Computed values

gas-phase ion-pair formation e⁻ + V(NMe2)4 → V(NMe2)3⁺ + NMe2⁻ + e⁻
functional: r2SCAN-D4//ωB97X-D3(BJ)
remark: not checked against measurements
thermodynamic energy threshold E_thr at 0 K: 8.23 eV

gas-phase electron-impact dissociative ionization BCl3 + e⁻ → Cl⁺ + BCl2 + 2e⁻
functional: CCSD(T)//ωB97X-D3(BJ)
remark: not checked against measurements
thermodynamic energy threshold E_thr at 0 K: 17.94 eV

gas-phase electron-impact dissociative ionization e + PtCl2 → PtCl⁺ + Cl + 2e
functional: PBE0-D3(BJ)//ωB97X-D3(BJ)
remark: not checked against measurements
thermodynamic energy threshold E_thr at 0 K: 13.12 eV

the gas-phase dissociative electron attachment e⁻ + Hguan → (CH3)2CHNHC(N(CH3)2)NC(CH3)2⁻ + H, parent molecule: N,N'-diisopropyl-N'',N''-dimethylguanidine
functional: B2GP-PLYP-D3(BJ)//ωB97X-D3(BJ)
remark: not checked against measurements
thermodynamic energy threshold E_thr at 0 K: 3.65 eV